r²SCAN run on ZrTi5AlAs2 [Amm2] finished: ρ_calc = 5.459 g/cm^3, ⟨d_NN⟩ = 2.625 Å, length of lattice vector a = 3.663 Å, b lattice parameter = 12.01 Å, lattice parameter c = 7.014 Å, average distance from the Ti site to its first coordination shell = 2.922 Å